First-principles data

I₅K₂Mn (I4mm) by SevenNet-l3i5 (machine-learned potential) → lowest optical phonon at the zone centre (negative if imaginary) -28.21 cm⁻¹
AsNiTi₂ (P2₁/m) by PBEsol → formation energy -0.74 eV/atom
AgSr₄ (R3̄m), Au-for-Ag substitution, 1 of 7 replaced by r2SCAN → density of states within about 0.4 eV of the Fermi level 1.010 states/eV per atom
Mg₃Pb₁₂S₁₀Se₃Te₂ (Cm), pair in the close arrangement by HSE06 → calculated widest gap near the Fermi level 1.064 eV, calculated gap between filled and empty levels 1.064 eV, interaction energy of the pair (negative for attraction) -0.069 eV